Calculated properties

Crystal	Space group	System	Theory	Result
TaIr7	Fm-3m	neutral Ta vacancy, 32-atom cell	r2SCAN+SOC	DOS within ~0.4 eV of E$_F$ 0.778 states/eV per atom
tetragonal SrMg$_6$Al$_2$	P4/mmm	Ca$_{\mathrm{Sr}}$, 1 in 4	r²SCAN	ΔE$_{sub}$ 0.27 eV
monoclinic TiSn$_3$S$_3$Se$_5$	Pm	-	rVV10	lowest zone-center optical phonon frequency (negative if imaginary) 48.48 cm-1
stibioclaudetite (SbAsO$_3$)	P2$_1$/c	Si$_{\mathrm{Sb}}$, 1 in 8	r2SCAN+rVV10	total spin magnetic moment of the cell 1 Bohr magnetons; maximum local spin moment 0.142 Bohr magnetons